{"formula": "zinc-blende SiGe", "case": "Mn at the Si position, an ordered alloy, charge +1, spin 1, about Td symmetry, nucleus: Si with 4 Ge at 2.40 Å, 6.8 Å from the atom with the most spin, mean of 12 alike", "xc": "PBEsol on HSE06 geometries", "remark": "may be spin-contaminated", "net spin on the atom (in its Voronoi cell) [electrons]": -0.003}
{"formula": "gaseous ZnH", "case": "name: zinc monohydride", "xc": "binary-encounter-Bethe (BEB) theory on G0W0 levels//ωB97X-D3(BJ)", "remark": "not checked against measurements", "total electron-impact ionization cross section at 50 eV [Å²]": 4.01, "total electron-impact ionization cross section at 70 eV [Å²]": 4.12, "total electron-impact ionization cross section at 100 eV [Å²]": 4.00, "total electron-impact ionization cross section at 200 eV [Å²]": 3.41, "total electron-impact ionization cross section at 500 eV [Å²]": 2.31, "total electron-impact ionization cross section at 1000 eV [Å²]": 1.54}
{"formula": "amorphous SiOCN with 11% H (modelled as Si40O40N18C10H14)", "case": "reaction Si-N + H2S → Si-SH + H-N of one molecule with one Si-N bond, at one 1.74 Å bond picked as typical, with the attacked Si bonded to 3 O and 1 N, and the leaving N to 1 H and 2 Si at angles of 107° and 139° to the bond", "xc": "r²SCAN on r²SCAN+rVV10 geometries", "remark": "not checked against measurements; the glass is a bond-switching model", "energy of the molecule beside the bond before it reacts (relative to the free gas and the empty glass) [eV]": -0.10}
{"formula": "initially bare Ru(0001), then modified (added O: 5.3 per nm²)", "case": "recoil ejection of Ru from the surface, kick along the outward normal to the Ru atom, which has 9 Ru-Ru and 2 Ru-O bonds to the surface and lies 1.21 Å below the highest atom, 0.76 nm² cell at 0 K", "xc": "r²SCAN+rVV10 on r²SCAN geometries", "remark": "the same calculation in r2SCAN missed its lab check on differences between elements' cohesive energies", "frozen-atom removal energy (to take neutral Ru far away with every atom frozen) [eV]": 9.16}
{"formula": "a-InGaZnO (In:Ga:Zn = 5:1:6)", "case": "O atom (bonded to 1 In and 2 Zn; 2.08 Å from the defect) at an O vacancy (charge +2; the missing O was bonded to 1 In and 3 Zn; nearest metals Zn at 2.2 Å, In at 2.3 Å, Zn at 2.3 Å, Zn at 2.9 Å and Zn at 3.7 Å)", "xc": "LAK on r²SCAN geometries", "remark": "such values missed their lab check; a learned potential made the glass; includes a lasting rearrangement of the glass", "quadrupole coupling C_Q of ¹⁷O [MHz]": 4.03}
{"formula": "an O vacancy near the interface of amorphous SiO2 on monolayer MoS2", "case": "3.2 Å into the amorphous SiO2 from interface 1, total charge 0, reaction: Si-Si + H2O → Si-OH + H-Si", "xc": "r²SCAN+rVV10", "remark": "one path at one site in one model; an end point may not be fully relaxed; may include a change elsewhere in the stack; not checked against measurements", "energy of the transition state relative to the neutral site alone and H2O in the gas [eV]": 0.49, "energy of the final state relative to the neutral site alone and H2O in the gas [eV]": -1.97}
{"formula": "a-InGaZnO (In:Ga:Zn = 1:4:1)", "case": "O atom (bonded to 1 In and 2 Ga; 3.82 Å from the defect) at an O vacancy holding one H (charge +1; as H on metal; the missing O was bonded to 1 In and 2 Ga; nearest metals Ga at 1.8 Å, Ga at 1.9 Å, In at 2.4 Å, Ga at 3.2 Å and Ga at 3.5 Å)", "xc": "r2SCAN", "remark": "not checked against measurements; a learned potential made the glass; without the cell's charged background, about 0.2 eV higher per unit of positive charge; with the core hole its sign may differ", "initial-state O 1s binding-energy shift (relative to its element's mean in the defect-free film) [eV]": -0.28, "initial-state O 1s binding-energy shift (relative to the same atom without the defect) [eV]": 0.07}
{"formula": "bare Mo(110)", "case": "loss peak (mostly the umbrella of CH3 bonded to N) in the infrared difference spectrum (after less before, reacting groups only, field normal to the surface, 20 cm-1 line width) of the step NMe2* → NMe* + CH3* (earlier: NMe2 is adsorbed alone), 1.1 nm² cell", "xc": "r²SCAN+rVV10", "remark": "not checked against measurements; the product may have lower forms", "infrared intensity lost (per cell, as that of one line of the same height) [km/mol]": 1.2}
{"formula": "amorphous HfO₂ surface at a coverage of 6.7 OH per nm²", "case": "surface Hf atom (bonded to 6 O, and to Cl of the adsorbate; 3.1 Å below the adsorbate-free surface's top heavy atom) beside the adsorbed product of the step O-H* + ZrCl4 → O-ZrCl3* + HCl, adsorption density 0.84 nm⁻²", "xc": "r²SCAN ΔSCF on r²SCAN+rVV10 geometries", "remark": "its lab check passed, but had no case like this; one small patch, and a learned potential made the glass; its calibration, in a metal, may not carry over; the product may have lower forms; less sure for a transition metal in a compound", "core-level Hf 4f7/2 binding energy (from the vacuum level of the adsorbate-free surface, calibrated to one measured line) [eV]": 21.06}
{"formula": "amorphous HfO2 on amorphous In3GaZn2O8", "case": "O atom (bonded to 1 H at 1.00 Å, 2 Hf at 2.12 to 2.56 Å and 1 Zn at 2.17 Å; bonded to the added H; 1.0 Å into the amorphous HfO2 from the interface) at Al on In's site with added H (charge +1; 0.6 Å into the amorphous In3GaZn2O8 from the interface) in a stack", "xc": "HSE06 ΔSCF", "remark": "atoms' shifts narrowly missed their lab check; one small model of the interface", "core-level O 1s binding-energy shift (relative to the mean line inside the amorphous HfO2 without the defect) [eV]": 1.19}
{"formula": "4H-SiC(0001) with one OH on every top-layer Si atom", "case": "ordered monolayer of the aminosilane C15H35NSi (O-H* + R-SiMe2(NMe2) → O-SiMe2R* + HNMe2, R = undecyl)", "xc": "r²SCAN+rVV10 on rev-vdW-DF2 geometries", "remark": "not checked against measurements; on the hexagonally stacked one of this polytype's two terraces; a small difference, which magnifies errors; at one density or more, the reference surface relaxed to a lower form", "reaction energy per added molecule (on going from 2.44 to 3.05 per nm², negative if favourable) [eV]": -0.7}
{"formula": "V_O–F complex near the Al₂SiO₅/GaN(0001) interface", "case": "0.8 Å deep in a-Al₂SiO₅ on Ga-face GaN (0001), interface 1", "xc": "r2SCAN", "remark": "one site in one model; not checked against measurements", "binding energy (positive if bound) relative to interstitial F 2.7 Å into the amorphous Al2SiO5 (Fermi level at the CBM of GaN) [eV]": 1.20}
{"formula": "amorphous TiO₂ network", "case": "reaction Ti-O + HCl → Ti-Cl + H-O of one molecule with one Ti-O bond, single site chosen for a low-energy TS and product: bond length 2.08 Å, Ti under attack bound to 5 O, departing O bound to 2 Ti with a bond angle of 143°", "xc": "PBE0-D3(BJ) on r²SCAN+rVV10 geometries", "remark": "a learned potential made the glass; the molecule falls apart with no barrier; the attacked bond doesn't fully break", "calculated gap of the cell at Γ (in the product) [eV]": 4.63}
{"formula": "vapor-phase ligand metathesis of BBr₃ with TiCl₄ giving BBr₂Cl and TiBrCl₃", "xc": "ωB97M-V//ωB97X-D3(BJ)", "remark": "not checked against measurements", "transition-state enthalpy at 298 K (relative to the separated reactants, singlet path, step 1 of 2) [kJ/mol]": 33.5}
{"formula": "Si on C's site near the interface of nitrided SiO2 on the polar faces of 4H-SiC", "case": "6.4 Å into the 4H-SiC from interface 1, the Si face, (0001), of 4H-SiC against nitrided SiO2, at a site bonded to 4 Si", "xc": "HSE06", "remark": "one site in one model; one charge is only metastable; this method missed its lab check", "vertical level above valence band of 4H-SiC (charge +2 to +1) [eV]": 0.28, "relaxation energy after the vertical transition (charge +2 to +1) [eV]": 0.37, "vertical level above valence band of 4H-SiC (charge +1 to +2) [eV]": -0.35, "relaxation energy after the vertical transition (charge +1 to +2) [eV]": 0.26, "mass-weighted displacement ΔQ between the charge states (+2/+1) [amu^½ Å]": 1.5}
{"formula": "Rh", "sg": "Fm-3m, #225", "case": "Nb randomly substituted for Rh, mean over directions with stationary atoms, 12.0 defects for every 100 sites of the host lattice", "xc": "LDA + Kubo-Greenwood on PBEsol geometries", "residual resistivity [μΩ cm]": 32.0, "residual resistivity per defect concentration [μΩ cm per % of sites]": 2.7}
{"formula": "ZrSiO₄", "sg": "I4₁/amd, #141", "case": "N at the O position, net spin moment: 1 μB for charge 0, 0 μB for charge -1", "xc": "r2SCAN", "remark": "from an extrapolated curve; such barriers missed their lab check, and real ones can be far lower", "classical capture barrier from the configuration-coordinate curves (hole capture at charge -1) [eV]": 0.09}
{"formula": "Ti(N(CH3)2)3Cp adsorbed on N/Ti-terminated TiN(100)", "xc": "r²SCAN+rVV10//rev-vdW-DF2", "remark": "the same calculation in rev-vdW-DF2 missed its lab check on binding energies", "harmonic free energy of adsorption at 10 Pa (200 °C) [eV]": 0.04, "harmonic free energy of adsorption at 10 Pa (300 °C) [eV]": 0.40, "harmonic free energy of adsorption at 10 Pa (400 °C) [eV]": 0.77}
{"formula": "amorphous form of In₂O₃", "case": "O atom (bonded to 4 In; 3.11 Å from the defect) at an O vacancy (charge +2; the missing O was bonded to 3 In; nearest metals In at 2.1 Å, In at 2.2 Å, In at 2.5 Å, In at 3.4 Å and In at 3.8 Å)", "xc": "r2SCAN", "remark": "not checked against measurements; a learned potential made the glass; without the cell's charged background, about 0.2 eV higher per unit of positive charge; with the core hole its sign may differ", "initial-state O 1s binding-energy shift (relative to its element's mean in the defect-free film) [eV]": 0.12, "initial-state O 1s binding-energy shift (relative to the same atom without the defect) [eV]": 0.01}
{"formula": "MoO(CH₃O)₃Cl + CH₃OH → MoO(CH₃O)₄ + HCl protolysis transition state in the gas phase", "case": "reaction path with 2S+1 = 1", "xc": "ωB97X-D3(BJ)", "magnitude of the imaginary frequency [cm-1]": 189, "total Hirshfeld charge on the first reactant's atoms [e]": 0.02}
{"formula": "Si", "case": "Ti at an interstitial site, charge 0, spin 1, about C3v symmetry, nucleus: Si with 4 Si at 2.35 to 2.36 Å, 4.52 Å from the atom with the most spin, mean of 3 alike", "xc": "HSE06", "remark": "the ground state is unsure; the isotropic part lacks core polarization", "principal ²⁹Si hyperfine value (smallest in size) [MHz]": 10.5, "principal ²⁹Si hyperfine value (middle in size) [MHz]": 10.8, "principal ²⁹Si hyperfine value (largest in size) [MHz]": 11.1}
{"formula": "wurtzite ZnO(10-10) fluorinated to 11.9 F/nm²", "case": "surface Zn atom (bonded to 2 F and 2 O, and to Br of the adsorbate; 2.6 Å below the adsorbate-free surface's top heavy atom) beside reacted HBr (split into Br (on Zn) and H (on O)), adsorption density 0.75 nm⁻²", "xc": "r²SCAN ΔSCF on r²SCAN+rVV10 geometries", "remark": "its lab check passed, but had no case like this; the surface is metastable, as it has a lower form; its calibration, in a metal, may not carry over; other products may be lower", "core-level Zn 2p3/2 binding energy (from the vacuum level of the adsorbate-free surface, calibrated to one measured line) [eV]": 1028.53}
{"formula": "bare Cu2O(111)", "case": "reaction InMe3 → InMe2* + Me* (dissociative adsorption), periodic cell with a 1.24 nm² cross section", "xc": "r²SCAN+rVV10", "remark": "not checked against measurements; a more strongly bound state lies off this path; includes a rearrangement of the surface; the gas binds more strongly elsewhere, from where a barrier would be higher; the reference surface relaxed to a lower form; the surface rearranged as it relaxed", "adsorption energy before reaction (negative if bound) [eV]": -2.05}
{"formula": "dissociation of adsorbed HCHO to adsorbed CH₂ and O on Ir(111) with 3.1 preadsorbed acetylacetonate ligands per nm²", "case": "1.61 nm² cell, acac: acetylacetonate", "xc": "rev-vdW-DF2", "remark": "the layer has a lower arrangement that the search missed; the barrier may be too high, as the path starts above the reactants' lowest state; the search may have missed a lower arrangement of the layer", "C-O distance in the transition state (breaking bond) [Å]": 2.05, "magnitude of the transition state's imaginary frequency (rigid slab) [cm-1]": 429, "net Bader charge on the adsorbate in the transition state [e]": -0.80, "zero-point correction to the forward barrier [eV]": -0.06}